Simulation summary

Task: estimate the PET-OMat-S (machine-learned potential) result for monoclinic ordered Rb0.5Na0.5GeH3 (Pm, #6) (remark: doubtful: it relaxed to a cell whose proportions differ from the given one's by over 8%).
Answer: enthalpy of formation -0.10 eV/atom

Q: What does DFT-HSE06 give for Sr2Ni2Ru2Si3Ge (C2) (-1.5% biaxial strain in the (001) plane)?
A: The N(E) within ~0.2 eV of EF is 0.241 states/eV per atom, the ΔE vs. the undeformed cell is 4.981 meV/atom and the mean in-plane stress σ∥ (positive = tensile) is -3.191 GPa.

Q: What does r²SCAN+D3(BJ) give for LuH2Cl (R-3m)?
A: The enthalpy of formation is -1.40 eV/atom.

Task: estimate the DFT-HSE06 result for cubic MgTiCu4 (F-43m, #216) (remark: doubtful: it includes the strain energy of another functional's geometry).
Answer: enthalpy of formation 0.01 eV/atom